Compound  Symmetry  Case  Theory  Remark  Calculated smallest direct gap [eV]
BaCl2  Fm-3m  on the lattice of SrCl2  PBE0@PBE  -  7.725
Zn4WO7  F-43m  -2% biaxial strain in the (111) plane  HSE06@PBE  -  4.714
Ga4P2SbAs  Cm  +1.2% biaxial strain in the (001) plane  PBEsol  doubtful: the gap is so narrow that the bands may be crossed or inverted  0.059
GeSiO<sub>4</sub>  F-43m, No. 216  -  PBE  -  3.799